Simulation summary

Task: estimate the PBEsol on r2SCAN geometries result for interstitial Rh in amorphous Ge2As3Se5 (+2 charge state, Fermi level at the middle of the gap, averaged over supercells using the most stable site in each) (remark: not checked against measurements; a learned potential made the glass; the guest binds to a flaw of the glass in some cells; charge or spin leaves the guest in some cells; an electronic state is unsure; the glass settled further in some cells).
Answer: incorporation energy with respect to bulk Rh 0.51 eV and solution energy relative to a free rhodium atom -6.16 eV

Task: estimate the r2SCAN+rVV10 result for an F atom (bonded to Si of the surface; F-surface Si 1.59 Å; one of 3 alike) of reacted SF6 (split into F2S (on N) and 4 × F (on Si)) on clean β-Si3N4(0001) surface (coverage 0.67 × 10¹⁴ cm⁻²) (remark: the surface is metastable, as it has a lower form; other products may be lower).
Answer: Δz above the uppermost heavy atom of the adsorbate-free surface -0.4 Å

Q: What does rev-vdW-DF2 give for the reaction Ru(C6H6)(tmm)* → Ru(cyclo[CCHCHCHCHCH])(tmm)* + H* on Ru(0001) precovered with 7.5 CO per nm² (1.59 nm² cell, tmm: trimethylenemethane)?
A: The d_TS(C-H), breaking bond is 1.59 Å, the transition-state imaginary-mode wavenumber with immobile slab atoms, sign dropped is 795 cm^-1, the q_ads(TS), net Bader charge is 0.13 e and the ZPE correction to the forward barrier is -0.15 eV.

Q: What does HSE06 hybrid DFT give for nitrogen on the boron site next to the hydrogen interstitial (N_B–H_i) in h-BN (expt. lattice, Q = 0, spin state S = 1/2, point symmetry ≈ Cs)?
A: The net spin magnetization summed over all B sites is 0.14 electrons, the net spin magnetization summed over all H sites is 0.01 electrons and the net spin magnetization summed over all N sites is 0.85 electrons.

Task: estimate the HSE06 ΔSCF on HSE06+D3(BJ) geometries result for an O atom (bonded to 2 Hf at 1.97 to 1.98 Å with an angle of 102°; 0.0 Å from the defect's centre; 1.2 Å into the amorphous HfO2 from the interface) at an O dangling bond (backed by two Hf) (charge -1; 1.2 Å into the amorphous HfO2 from the interface) in a stack of amorphous HfO2 on monolayer WS2 (remark: atoms' shifts narrowly missed their lab check; one small model of the interface).
Answer: O 1s chemical shift from the average binding energy in the bulk-like region of the amorphous HfO2 in the absence of the defect -1.61 eV

Task: estimate the r2SCAN+rVV10 result for the reaction Al-O + HCl → Al-Cl + H-O of one molecule with one Al-O bond in amorphous Al3O3N (at one 1.81 Å bond picked for a low transition state, with the attacked Al bonded to 4 O and 1 N, and the leaving O to 3 Al at angles of 102° and 130° to the bond) (remark: this method missed its lab check on reaction energies; a learned potential made the glass; other bonds change too; the search is unsure in glasses with a metal; the molecule falls apart with no barrier; the attacked bond doesn't fully break).
Answer: ΔG_rxn (25 °C, each gas at 1 bar) 1.69 eV, ΔG_rxn (400 °C, each gas at 1 bar) 2.30 eV and ΔG_rxn (900 °C, each gas at 1 bar) 3.08 eV

Q: What does TASK on r2SCAN geometries give for heavily doped Si (Fd-3m) with In substituting for 0.781% of the host atoms (3.9×10²⁰ cm⁻³) (periodic charge-neutral doping, pristine r2SCAN lattice constants, SOC not included) (remark: not checked against measurements)?
A: The band velocity renormalization v/v_undoped at the Fermi surface (corrected for Brillouin-zone folding) is 0.90, the spectral weight of the unfolded band at the Fermi surface is 73 %, the proportion of the band's wavefunction weight on In sites at E = E_F is 8.4 % and the replaced-atom character of the undoped band at the Fermi surface is 0.8 %.

Task: estimate the r2SCAN on HSE06 geometries result for carbon-site oxygen next to carbon-site sulfur (O_C–S_C) in 4H-SiC (4H polytype, charge +1, spin 1/2, on the hexagonal site of C and the hexagonal site of C, about C1 symmetry, nucleus: Si with 3 C at 1.83 to 1.85 Å and 1 S at 2.18 Å, 3.05 Å from the atom with the most spin) (remark: probably depends on the cell's size; sensitive to the k-mesh; rough, as it's sensitive to the k-mesh; the isotropic part lacks core polarization).
Answer: A_iso(²⁹Si) -13.6 MHz and anisotropic ²⁹Si hyperfine constant b (A∥ = a + 2b) -5.44 MHz

Task: estimate the PBEsol at r2SCAN's lattice result for oxygen-site nitrogen next to an oxygen vacancy defect (N_O–Vac_O) in bixbyite Sc2O3 (charge -1, C1 symmetry, local vibrational mode: the only one) (remark: its lab check passed, but had no case like this; may lie within the host's longitudinal optical band).
Answer: mode frequency (harmonic) 694 cm^-1

Q: What does r2SCAN meta-GGA give for an In atom (with a share of the trapped electrons; neighbours O at 2.07, 2.14 and 2.18 Å; nearest metal In at 2.84 Å; 3.03 Å from the defect) at interstitial H (charge -1; as a hydroxyl; nearest metals Ga at 2.3 Å, Ga at 2.3 Å, Zn at 2.8 Å, Zn at 3.0 Å and In at 3.0 Å) in amorphous In-Ga-Zn-O (In:Ga:Zn = 1:2:1) (remark: not checked against measurements; a learned potential made the glass; metals trap two of the electrons, and in HSE06 such forms are almost never as stable as charge +1; includes a lasting rearrangement of the glass; without the cell's charged background, about 0.2 eV higher per unit of positive charge; with the core hole its sign may differ)?
A: The initial-state In 1s core-level shift (CLS) from the mean In binding energy in the defect-free film is -0.07 eV and the initial-state In 1s core-level binding energy shift relative to the same atom in the defect-free structure is 0.23 eV.

Task: estimate the LAK on r2SCAN geometries result for a Ga atom (bonded to 4 O; 3.90 Å from the defect) at an O vacancy (charge 0; the missing O was bonded to 2 Ga and 1 Zn; nearest metals Ga at 1.6 Å, Ga at 1.6 Å, Zn at 2.3 Å, Ga at 2.9 Å and Ga at 3.2 Å) in amorphous Ga-Zn mixed oxide with a molar Ga-to-Zn ratio of 5:1 (remark: such values missed their lab check; a learned potential made the glass).
Answer: NQCC C_Q for Ga-71 -11.1 MHz

Task: estimate the rev-vdW-DF2 result for AlH3(N(CH3)3) adsorbed on Al/Sc-terminated Al3Sc(111) precovered with 5.2 I per nm² (periodic surface cell of 1.16 square nanometres) (remark: this method missed its lab check on clean surfaces; the layer rearranges into a higher form than its reference, and a lower one may exist; an adsorbed state may be short-lived; it may split as it lands).
Answer: adsorption energy penalty vs. the clean surface (positive = weaker binding) 0.32 eV